We ran ωB97X-D3(BJ) on the transition state of the gas-phase reaction Hf(CH3O)(MeCp)2(CH3) + B(OH)(OSiH3)2 → Hf(OB(OSiH3)2)(MeCp)2(CH3) + CH3OH (singlet path; second reactant: a molecular model of boron's hydroxyl; surface modeled: silica) and found that its interatomic distance R(H-O) of the incipient bond is 1.28 Å and its Mayer bond order of the forming H-O bond is 0.34.